1. NaF (100) [Fm-3m]/Ba$_{2}$OTe (001) [P4/nmm] junction: r²SCAN+rVV10 with HSE06 band edges valence-band offset (NaF minus Ba$_{2}$OTe) -4.63 eV, conduction-band offset (NaF minus Ba$_{2}$OTe) 1.79 eV
2. MgS (100) [Fm-3m]/AlInP$_{2}$ (100) [P-4m2] [zincblende (110)] junction, coincidence cell 2: r²SCAN+rVV10 with HSE06 band edges valence-band offset (MgS minus AlInP$_{2}$) -1.58 eV, conduction-band offset (MgS minus AlInP$_{2}$) 0.0709 eV
3. B$_{2}$O$_{3}$ (01-11) [P3$_{1}$21]/MoS$_{2}$ (0001) [R3m] junction: r²SCAN+rVV10 with HSE06 band edges valence-band offset (B$_{2}$O$_{3}$ minus MoS$_{2}$) -4.03 eV, conduction-band offset (B$_{2}$O$_{3}$ minus MoS$_{2}$) 3.07 eV
4. MgI$_{2}$ (0001) [P-3m1]/Te$_{2}$O$_{5}$ (001) [P2$_{1}$] junction: r²SCAN+rVV10 with HSE06 band edges valence-band offset (MgI$_{2}$ minus Te$_{2}$O$_{5}$) 1.49 eV, conduction-band offset (MgI$_{2}$ minus Te$_{2}$O$_{5}$) 2.29 eV
5. Fm-3m LiF(100) on Fm-3m LiBr(110), fit 3: r²SCAN+rVV10 with HSE06 band edges valence-band offset (LiF minus LiBr) -3.85 eV, conduction-band offset (LiF minus LiBr) 1.87 eV
6. P42/mnm SnO2(101) on R-3c Ba3W2O9(11-20): r²SCAN+rVV10 with HSE06 band edges valence-band offset (SnO$_{2}$ minus Ba$_{3}$W$_{2}$O$_{9}$) -0.447 eV, conduction-band offset (SnO$_{2}$ minus Ba$_{3}$W$_{2}$O$_{9}$) -2.52 eV
7. P-3m1 MgCl2(0001) on I-42d AgAlS2(110): r²SCAN+rVV10 with HSE06 band edges valence-band offset (MgCl$_{2}$ minus AgAlS$_{2}$) -2.08 eV, conduction-band offset (MgCl$_{2}$ minus AgAlS$_{2}$) 1.73 eV
8. Fm-3m SrTe(100) on Pm-3m LaAlO3(100): r²SCAN+rVV10 with HSE06 band edges valence-band offset (SrTe minus LaAlO$_{3}$) 1.94 eV, conduction-band offset (SrTe minus LaAlO$_{3}$) -0.734 eV
9. MgCl$_{2}$ (0001) [P-3m1]/BaHI (001) [P4/nmm] junction: r²SCAN+rVV10 with HSE06 band edges valence-band offset (MgCl$_{2}$ minus BaHI) -2.97 eV, conduction-band offset (MgCl$_{2}$ minus BaHI) 0.542 eV
10. MgF$_{2}$ (100) [P4$_{2}$/mnm]/TlCl (110) [Pm-3m] junction, coincidence cell 2: r²SCAN+rVV10 with HSE06 band edges valence-band offset (MgF$_{2}$ minus TlCl) -4.28 eV, conduction-band offset (MgF$_{2}$ minus TlCl) 3.08 eV
11. P63mc BeO(10-10) on P4mm BaTiO3(210): r²SCAN+rVV10 with HSE06 band edges valence-band offset (BeO minus BaTiO$_{3}$) -1.46 eV, conduction-band offset (BeO minus BaTiO$_{3}$) 4.85 eV
12. ZnTe (110) [F-43m]/Cs$_{2}$SnCl$_{6}$ (110) [Fm-3m] junction: r²SCAN+rVV10 with HSE06 band edges valence-band offset (ZnTe minus Cs$_{2}$SnCl$_{6}$) 2.82 eV, conduction-band offset (ZnTe minus Cs$_{2}$SnCl$_{6}$) 0.934 eV
13. PbSe (100) [Fm-3m]/TiS$_{2}$ (0001) [P-3m1] junction: r²SCAN+rVV10 with HSE06 band edges valence-band offset (PbSe minus TiS$_{2}$) 0.404 eV, conduction-band offset (PbSe minus TiS$_{2}$) 0.100 eV
14. SiO$_{2}$ (110) [I-42d]/HfZrO$_{4}$ (001) [P2$_{1}$] [ferroelectric hafnia (100)] junction: r²SCAN+rVV10 with HSE06 band edges valence-band offset (SiO$_{2}$ minus HfZrO$_{4}$) -1.17 eV, conduction-band offset (SiO$_{2}$ minus HfZrO$_{4}$) 0.937 eV
15. AlGaN$_{2}$ (010) [Pmc2$_{1}$] [wurtzite (10-10)]/MoTe$_{2}$ (0001) [P6$_{3}$/mmc] junction: r²SCAN+rVV10 with HSE06 band edges valence-band offset (AlGaN$_{2}$ minus MoTe$_{2}$) -1.60 eV, conduction-band offset (AlGaN$_{2}$ minus MoTe$_{2}$) 1.58 eV
16. BaWO$_{4}$ (001) [I4$_{1}$/a]/BaZnOS (010) [Cmcm] junction: r²SCAN+rVV10 with HSE06 band edges valence-band offset (BaWO$_{4}$ minus BaZnOS) -2.08 eV, conduction-band offset (BaWO$_{4}$ minus BaZnOS) 0.761 eV
17. InP (111)B [F-43m]/Al$_{2}$O$_{3}$ (0001) [R-3c] junction: r²SCAN+rVV10 with HSE06 band edges valence-band offset (InP minus Al$_{2}$O$_{3}$) 2.38 eV, conduction-band offset (InP minus Al$_{2}$O$_{3}$) -4.44 eV
18. Zr$_{2}$N$_{2}$S (0001) [P6$_{3}$/mmc]/RbTbS$_{2}$ (0001) [R-3m] junction: r²SCAN+rVV10 with HSE06 band edges (remark: 4f levels left out) valence-band offset (Zr$_{2}$N$_{2}$S minus RbTbS$_{2}$) -1.20 eV, conduction-band offset (Zr$_{2}$N$_{2}$S minus RbTbS$_{2}$) -2.89 eV
19. BaF$_{2}$ (111) [Fm-3m]/Mg$_{3}$Sb$_{2}$ (0001) [P-3m1] junction: r²SCAN+rVV10 with HSE06 band edges valence-band offset (BaF$_{2}$ minus Mg$_{3}$Sb$_{2}$) -6.93 eV, conduction-band offset (BaF$_{2}$ minus Mg$_{3}$Sb$_{2}$) 1.39 eV
20. P4/mbm KAlF4(102) on C2/c BiO2(100): r²SCAN+rVV10 with HSE06 band edges valence-band offset (KAlF$_{4}$ minus BiO$_{2}$) -3.77 eV, conduction-band offset (KAlF$_{4}$ minus BiO$_{2}$) 3.62 eV
21. GeTe (100) [Fm-3m]/Li$_{2}$PdO$_{2}$ (001) [Immm] junction: r²SCAN+rVV10 with HSE06 band edges valence-band offset (GeTe minus Li$_{2}$PdO$_{2}$) 1.14 eV, conduction-band offset (GeTe minus Li$_{2}$PdO$_{2}$) -1.83 eV
22. Fm-3m KBr(100) on I4/mmm Ca4Sb2O(001), fit 2: r²SCAN+rVV10 with HSE06 band edges valence-band offset (KBr minus Ca$_{4}$Sb$_{2}$O) -3.22 eV, conduction-band offset (KBr minus Ca$_{4}$Sb$_{2}$O) 0.929 eV
23. MgF$_{2}$ (100) [P4$_{2}$/mnm]/RbLaSe$_{2}$ (10-14) [R-3m] junction: r²SCAN+rVV10 with HSE06 band edges valence-band offset (MgF$_{2}$ minus RbLaSe$_{2}$) -5.09 eV, conduction-band offset (MgF$_{2}$ minus RbLaSe$_{2}$) 1.67 eV
24. SiSe$_{2}$ (010) [Ibam]/Ca$_{4}$P$_{2}$O (101) [I4/mmm] junction: r²SCAN+rVV10 with HSE06 band edges valence-band offset (SiSe$_{2}$ minus Ca$_{4}$P$_{2}$O) -2.09 eV, conduction-band offset (SiSe$_{2}$ minus Ca$_{4}$P$_{2}$O) -1.47 eV